DFT results

## trigonal VMo3Se7Te (P3m1)
HSE06+D3(BJ) results
computed band-gap energy: 0.0 eV